* loss of one H atom from adsorbed CH<sub>3</sub>CH(CH<sub>3</sub>)OH to the Ru(0001) surface, leaving CH<sub>3</sub>CH(CH<sub>3</sub>)O* and H*, at a CH<sub>3</sub> precoverage of 5.9 per nm², 1.02 nm² surface supercell: rev-vdW-DF2 length of the breaking O-H bond in the transition state 1.41 Å, magnitude of the imaginary vibrational wavenumber at the saddle point, slab kept rigid 1121 1/cm, q<sub>Bader</sub>(ads) at the TS -0.40 e, zero-point energy contribution to the forward activation barrier -0.21 eV
* CH<sub>3</sub>CH<sub>2</sub>OH* + I* → CH<sub>3</sub>CH<sub>2</sub>O* + HI* over Mo(110) at an I precoverage of 5.3 per nm², 1.12 nm² surface supercell: rev-vdW-DF2 (remark: the layer rearranges into a higher form than its reference, and a lower one may exist) length of the breaking O-H bond in the transition state 2.21 Å, r(H···I) of the newly forming bond in the transition structure 1.66 Å, magnitude of the imaginary vibrational wavenumber at the saddle point, slab kept rigid 271 1/cm, q<sub>Bader</sub>(ads) at the TS -0.62 e, zero-point energy contribution to the forward activation barrier -0.15 eV
* CH<sub>3</sub>CH(CH<sub>3</sub>)OH* → CH<sub>3</sub>CH(CH<sub>3</sub>)O* + H* on Ir(111) with 1.9 hfac ligands per nm² preadsorbed, 1.61 nm² cell, hfac: hexafluoroacetylacetonate: rev-vdW-DF2 length of the breaking O-H bond in the transition state 1.49 Å, magnitude of the imaginary vibrational wavenumber at the saddle point, slab kept rigid 881 1/cm, q<sub>Bader</sub>(ads) at the TS -0.10 e, zero-point energy contribution to the forward activation barrier -0.23 eV
* the reaction CHOH* → HCO* + H* on Hf/N-terminated HfN(100): rev-vdW-DF2 length of the breaking O-H bond in the transition state 1.19 Å, magnitude of the imaginary vibrational wavenumber at the saddle point, slab kept rigid 1177 1/cm, q<sub>Bader</sub>(ads) at the TS -0.76 e, zero-point energy contribution to the forward activation barrier -0.11 eV